Simulation summary

HSE06 hybrid DFT gives a H–N defect pair (H_{i}–N_{O}) in argutite (GeO2) (remark: N_O–H_i(+6) can rearrange into a lower defect; N_O–H_i(+6) may not be converged; the host may rearrange around N_O–H_i(+6)) a metastable (5+/6+) thermodynamic transition level above the valence band edge of 0.13 eV and a metastable (5+/6+) thermodynamic transition level below the conduction band edge of 3.61 eV. HSE06 hybrid DFT gives Al on Sn's site next to N on O's site in rutile SnO2 (space group P42/mnm) a metastable (+/2+) thermodynamic transition level above the valence band edge of 1.76 eV and a metastable (+/2+) thermodynamic transition level below the conduction band edge of 1.08 eV. r2SCAN meta-GGA predicts that a Ca–Ca defect pair (CaGa–CaGa) in GaN has a metastable (−/0) thermodynamic transition level above the valence band edge of 0.18 eV. HSE06 hybrid DFT gives a P–O defect pair (PSi–ON) in beta-Si3N4 (remark: some electrons of O_N–P_Si(-4) may be the host's own; O_N–P_Si(-4) may not be converged) a metastable (4−/3−) thermodynamic transition level above the valence band edge of 4.87 eV and a metastable (4−/3−) thermodynamic transition level below the conduction band edge of 0.91 eV.